DFT results

Formula & Case & Theory & Remark & Result \\
\hline
W(NtBu)2(NMe2)2 adsorbed on 4H-SiC(0001), with one H on each top Si atom & coverage 0.64 per nm², intact & rev-vdW-DF2//r²SCAN+rVV10 & not checked against measurements & adsorption energy (negative if bound) -0.61 eV \\
atomic N adsorbed on bare diamond(100), with symmetric dimers (2×1) & adsorbate loading of 0.99 per nm² & ωB97M-V//r²SCAN+rVV10 & the same calculation in r2SCAN+rVV10 missed its lab check & adsorption energy (negative if bound) -3.81 eV; adsorption energy (against half a free N2 molecule) 1.20 eV \\